Computed values

* tetragonal TiSi$_5$Mo$_2$Ru$_4$ [I4/mmm, No. 139]: WC density of states within about 0.4 eV of the Fermi energy 0.515 states/eV per atom
* Cs2Na2OIBr [No. 107]: DSH computed minimum direct band gap 4.642 eV
* Ag2SbAlSe4 [I-4]: HSE06 computed band gap 1.5 eV
* rhombohedral Al$_2$CaP$_2$ [R$\bar{3}$m, No. 166]: optB88-vdW (remark: doubtful: the gap is so narrow that the bands may be inverted) m$_e$* 0.37 m0
* Cd2SiO4 [I-42d], on the lattice of Zn2SiO4: PBEsol computed band gap 1.6 eV
* LuCo2Ge2 [I4/mmm], +3% uniaxial strain along [001], other dimensions held: MACE-MPA-0 (machine-learned potential) energy relative to the unstrained structure 8.197 meV atom⁻¹, uniaxial tensile stress (negative in compression) 5.165 GPa
* orthorhombic ordered CaGa$_{0.5}$Al$_{0.5}$ [Cmcm, No. 63]: PBEsol computed band gap 0.0 eV
* SrPb4SeS4 [Imm2]: GAM (remark: doubtful) m$_e$* 0.44 m0